Calculated properties

Crystal; Symmetry; System; Functional; Remark; Energy of substitution [eV]
W3MoSe7Te; Cm; In substituting for W (site 1 of 3), 1 in 6; rev-vdW-DF2; doubtful: it includes the strain energy of another functional's geometry; 3.62
WMo3SeTe7; P3m1; Cr substituting for Mo (site 3 of 3), 1 in 12; PBEsol; doubtful: it includes the strain energy of another functional's geometry; 0.71
Ge3Si3N8; Pm; substitutional O on the N site (O_N) (site 3 of 8), 1 in 16; PBE; doubtful: it includes the strain energy of another functional's geometry; 0.30
B20 CoSi; P213; In substituting for Si, 1 in 16; PBE; doubtful; 2.63
MgCo2S4; Fd-3m; substitutional I on the S site (I_S), 1 in 16; rSCAN; doubtful: it includes the strain energy of another functional's geometry; 1.77
PbSrNb2O6; Cmmm; substitutional N on the O site (N_O) (2-fold site), 1 in 18; MACE-MPA-0 (machine-learned potential); -; 2.45
Ta2Si; I4/mcm; substitutional As on the Si site (As_Si), 1 in 8; LDA; doubtful: it includes the strain energy of another functional's geometry; 0.83
VSi2; P3112; substitutional Bi on the Si site (Bi_Si), 1 in 18; r2SCAN; -; 3.81
AuBr; P42/ncm; substitutional Se on the Br site (Se_Br), under +1.2% of biaxial strain in the (001) plane, 1 in 16; r2SCAN; doubtful: it includes the strain energy of another functional's geometry; 1.01
TaW3C4; Pmm2; substitutional O on the C site (O_C) (next to 2 Ta and 4 W), 1 in 16; r2SCAN+rVV10; doubtful: it includes the strain energy of another functional's geometry; -3.54
Mg6CdZnO8; P4/mmm; P substituting for O (next to 6 Mg), 1 in 16; PBE+D3(BJ); doubtful: it includes the strain energy of another functional's geometry; 8.14
LuSc3N4; R-3m; Cd substituting for Sc (site 1 of 2), 1 in 12; PBEsol; -; 6.37